Computed values

[DFT-PBEsol] NiPtFe2 [I4/mmm], lattice fixed to that of Fe2CoNi: Drude plasma frequency for light polarized along c = 5.421 eV, ρ × λ (directional average) = 8.105 10⁻¹⁶ Ω m², product of resistivity and electron mean free path in the ab plane = 7.767 10⁻¹⁶ Ω m², c-axis resistivity scaling figure of merit (ρ_0λ) = 8.875 10⁻¹⁶ Ω m²